DFT results

Calculations on Bi₂Sb₄Te₉ (P3m1, trigonal) with TASK yield a calculated width of the largest electronic gap close to EF of 0.693 eV and a calculated HOMO-LUMO gap of 0.693 eV.

With PBEsol, we obtain for O substituting for N in Zr3TiN (R-3m) (1 in 7) a density of states N(E) averaged over approximately EF ± 0.4 eV of 0.907 states/eV per atom.

With r2SCAN, we obtain for the point defect Hf_Sc (next to 4 Cu, 7 Ga and 4 Sc) in Sc-Cu-Ga compound Sc₃Cu₂Ga₃ (Cmcm, orthorhombic) (1 of 18 replaced) a lattice parameter along the a axis of 4.113 Å, a b lattice parameter of 9.863 Å, a unit-cell parameter c of 13.59 Å, an average of the 15 shortest interatomic distances from the doping site of 3.083 Å and a relative variation of the volume per atom of -0.324 %.

With optPBE-vdW, we obtain for SnGeTe2 (Cm) a calculated band gap of 0.18 eV.

Calculations on the Gd-Zn-Sn compound GdZnSn₂ (P4/nmm, tetragonal) with r2SCAN yield a density of states N(E) averaged over approximately EF ± 0.2 eV of 0.380 states/eV per atom, a spin polarization near the Fermi level of -10.82 % and a largest atomic spin magnetic moment of 6.838 μ_B.

With r2SCAN+D3(BJ)-ATM, we obtain for the point defect V_Mg⁰ (next to 4 Ga and 8 Mg) in Mg-Ga compound Mg₂Ga (R32, rhombohedral) (24-atom simulation cell) a density of states N(E) averaged over approximately EF ± 0.4 eV of 0.355 states/eV per atom.

Calculations on Ta₆GeSe₁₁ (P31m, trigonal) (intermediate pair) with LDA (remark: doubtful: it includes the strain energy of another functional's geometry) yield a defect–defect interaction energy (negative if attractive) of -0.479 eV.

Calculations on the (010) surface of Ru-Ag-Cu compound Ru₂AgCu₃ (Amm2, orthorhombic) (3.8-Å-thick slab) with r2SCAN yield a density of states N(E) averaged over approximately EF ± 0.2 eV of 1.432 states/eV per atom.

With PBEsol, we obtain for a neutral Zr-on-Na antisite in NaAu3ZrTe4 (P-43m) (36-atom cell, from the pure elements) (remark: doubtful) an E_form of 2.64 eV.

With HSE06, we obtain for the (001) surface of Hf-Ti-Ni compound Hf₂TiNi₂ (Immm, orthorhombic) (12.6-Å-thick slab) (remark: doubtful: it includes the strain energy of another functional's geometry) a surface energy per unit area of 2.25 J/m2.

With PBEsol, we obtain for the point defect Al_B in Eu₃B₂O₆ (R-3c, rhombohedral) (1 of 8 replaced) a net magnetic moment of the simulation cell (spin only) of 82 μ_B and a largest atomic spin magnetic moment of 6.632 μ_B.

With r2SCAN+SOC, we obtain for the point defect V_Pd⁰ (next to 8 Pd and 4 Zr) in La-Zr-Pd compound LaZrPd₆ (P4/mmm, tetragonal) (32-atom simulation cell) a density of states N(E) averaged over approximately EF ± 0.4 eV of 0.187 states/eV per atom.